DFT results

Task: estimate the DFT-r2SCAN result for YFe4Al8 (I4/mmm, #139).
Answer: bulk elastic modulus 118 GPa

Task: estimate the r2SCAN+rVV10 result for Ba2Mn2BeAs2Te2 (P-4m2, #115).
Answer: bulk elastic modulus 49 GPa

Task: estimate the r2SCAN+rVV10 result for CdPb2As2 (R-3m).
Answer: bulk elastic modulus 46 GPa

Q: What does r2SCAN+rVV10 give for Cd4AsPI2 (I-42m, #121)?
A: The bulk elastic modulus is 38 GPa.

Q: What does DFT-r2SCAN give for RuCuZn2 (Fm-3m, #225)?
A: The bulk elastic modulus is 173 GPa.

Q: What does DFT-r2SCAN give for SrFeO2 (Cmcm, #63)?
A: The bulk elastic modulus is 95 GPa.

Q: What does DFT-r2SCAN give for Ta5AuC4 (P63/mmc, #194)?
A: The bulk elastic modulus is 280 GPa.

Task: estimate the DFT-r2SCAN result for TaMn2SiC2 (P63/mmc, #194).
Answer: bulk elastic modulus 169 GPa